Simulation summary

compound, space group, method, result
GaTi2, "P63/mmc, #194", r²SCAN, unscreened plasma energy of free electrons 2.37 eV; least unscreened plasma energy over polarisations 1.84 eV; lowest plasmon 16.99 eV; sunlight absorbed by an opaque piece 45 %; daylight through a 10 nm film 22 %; width of hyperbolic range 0.00 eV
U3Si, I4/mcm, r²SCAN, unscreened plasma energy of free electrons 3.41 eV; least unscreened plasma energy over polarisations 3.20 eV; lowest plasmon 15.79 eV; plasmonic quality −ε1/ε2 at 633 nm 0.26; sunlight absorbed by an opaque piece 31 %; daylight through a 10 nm film 13 %